First-principles data

formula & symmetry & case & theory & remark & result \\
\hline
m-HfO2 & - & Ba_Hf-V_O, charge +1, spin 1/2, on the O site with 3 Hf at a mean 2.08 Å, about C1 symmetry, nucleus: Hf with 7 O at 2.01 to 2.27 Å, 4.07 Å from the atom with the most spin & PBEsol on HSE06 geometries & this charge is never the stable one & net spin on the atom (in its Voronoi cell) 0.001 electrons \\
monoclinic ZrO2 & - & Rh_Zr, charge 0, spin 1/2, about C1 symmetry, nucleus: Zr with 7 O at 2.07 to 2.27 Å, 3.61 Å from the atom with the most spin & HSE06 hybrid DFT & - & net spin on the atom (in its Voronoi cell) 0.002 electrons; net s spin on the atom (in its PAW sphere) 0.001 electrons; net p spin on the atom (in its PAW sphere) 0.001 electrons; net d spin on the atom (in its PAW sphere) 0.001 electrons \\
Si & - & Pt_Si-Sn_Si, charge -1, spin 1/2, about C1 symmetry, nucleus: Pt with 3 Si at 2.31 Å and 1 Sn at 2.56 Å, part of the defect and with the most spin & DD-PBE0 on HSE06 geometries & sensitive to the k-mesh & net spin on the atom (in its Voronoi cell) 0.208 electrons \\
AlN & - & B_Al-Zr_Al, charge 0, spin 1/2, about C1 symmetry, nucleus: Zr with 5 N at 2.08 to 2.77 Å, part of the defect and with the most spin & PBEsol on HSE06 geometries & - & net spin on the atom (in its Voronoi cell) 0.492 electrons \\
InP & - & Sn_In-V_P, charge +1, spin 1/2, about Cs symmetry, nucleus: P with 3 In at 2.56 to 2.57 Å and 1 Sn at 2.61 Å, 4.91 Å from the atom with the most spin, mean of 2 alike & PBEsol on HSE06 geometries & this charge is never the stable one & net spin on the atom (in its Voronoi cell) 0.049 electrons \\
4H-SiC & P6_3mc & pair made of fluorine on the carbon site and vanadium on the silicon site, 4H polytype, charge -1, spin 3/2, on the hexagonal site of Si and the quasi-cubic site of C, about Cs symmetry, nucleus: Si with 4 C at 1.84 to 1.91 Å, 3.17 Å from the atom with the most spin, mean of 2 alike & HSE06 hybrid DFT & - & net spin on the atom (in its Voronoi cell) 0.011 electrons; net s spin on the atom (in its PAW sphere) 0.003 electrons; net p spin on the atom (in its PAW sphere) 0.005 electrons \\
cubic Y2O3 & Ia-3 & Si on Y's site, charge +2, spin 1/2, on the Y site with 6 O at a mean 2.28 Å, about C1 symmetry, nucleus: Y with 6 O at 2.21 to 2.53 Å, 2.34 Å from the atom with the most spin & DD-PBE0 on HSE06 geometries & - & net spin on the atom (in its Voronoi cell) -0.006 electrons \\
zinc-blende Si0.5Ge0.5 & - & Nb_Si, an ordered alloy, charge -1, spin 1, about Td symmetry, nucleus: Si with 4 Ge at 2.39 to 2.40 Å, 7.87 Å from the atom with the most spin, mean of 12 alike & r²SCAN on HSE06 geometries & - & net spin on the atom (in its Voronoi cell) 0.001 electrons \\
quartz (SiO2) & P3_221 & Al_Si-Zr_Si, charge 0, spin 1/2, about C1 symmetry, nucleus: Si with 4 O at 1.60 to 1.62 Å, 3.46 Å from the atom with the most spin & PBEsol on HSE06 geometries & HSE06, which gave the structure, may spread the hole too far & net spin on the atom (in its Voronoi cell) 0.000 electrons \\
rutile SnO2 & - & Rh_Sn, charge +1, spin 1, about D2h symmetry, nucleus: Rh with 6 O at 1.94 to 1.96 Å, part of the defect and with the most spin & r²SCAN on HSE06 geometries & - & net spin on the atom (in its Voronoi cell) 1.070 electrons \\
GaP & - & Hf_Ga, charge 0, spin 1/2, about D2 symmetry, nucleus: P with 4 Ga at 2.35 to 2.36 Å, 5.99 Å from the atom with the most spin, mean of 4 alike & PBEsol on HSE06 geometries & - & net spin on the atom (in its Voronoi cell) 0.008 electrons \\
ordered Hf0.5Zr0.5O2 & Pc & Al_Hf-H_i, polar orthorhombic phase, Hf and Zr in alternate (001) planes, charge -1, spin 1/2, about C1 symmetry, nucleus: Zr with 7 O at 2.06 to 2.48 Å, with the most spin & PBEsol on HSE06 geometries & this charge is never the stable one & net spin on the atom (in its Voronoi cell) 0.354 electrons \\
hexagonal La2O3 & P-3m1 & Y_La-V_O, charge +1, spin 1/2, on the O site with 6 La at a mean 2.73 Å, about Cs symmetry, nucleus: La with 6 O at 2.31 to 2.76 Å, 3.89 Å from the atom with the most spin, mean of 2 alike & HSE06 hybrid DFT & - & net spin on the atom (in its Voronoi cell) 0.118 electrons; net s spin on the atom (in its PAW sphere) 0.003 electrons; net p spin on the atom (in its PAW sphere) 0.008 electrons; net d spin on the atom (in its PAW sphere) 0.015 electrons; net f spin on the atom (in its PAW sphere) 0.005 electrons \\
rutile (TiO2) & - & Ta_Ti, charge 0, spin 1/2, about C2v symmetry, nucleus: Ta with 6 O at 1.96 to 1.99 Å, part of the defect, 8.86 Å from the atom with the most spin & r²SCAN on HSE06 geometries & the defect's images may have set the spin's place & net spin on the atom (in its Voronoi cell) 0.002 electrons \\
GaN & - & Fe_Ga-Si_Ga, charge +1, spin 5/2, about C1 symmetry, nucleus: Fe with 4 N at 1.95 to 2.03 Å, part of the defect and with the most spin & HSE06 hybrid DFT & - & net spin on the atom (in its Voronoi cell) 4.142 electrons; net s spin on the atom (in its PAW sphere) 0.018 electrons; net p spin on the atom (in its PAW sphere) 0.090 electrons; net d spin on the atom (in its PAW sphere) 3.940 electrons \\
GaAs & - & O_As-Si_As, charge -1, spin 1/2, about C1 symmetry, nucleus: Si with 4 Ga at 2.37 to 2.42 Å, part of the defect, 4.53 Å from the atom with the most spin & DD-PBE0 on HSE06 geometries & this charge is never the stable one & net spin on the atom (in its Voronoi cell) 0.010 electrons \\